DFT results

We ran DFT (r2SCAN) on Zn4SeS3 [P-43m] and found that its r2SCAN work of adhesion to Ag(001) is 0.43 J/m^2.